DFT results

crystal, symmetry, case, theory, minimum Li-O bond distance at the defect site [Å], total spin moment m_spin [Bohr magnetons]
beta-Ga2O3, "C2/m, no. 12", "Li_i, defect charge +1, Cs point symmetry", r²SCAN, 1.740, 0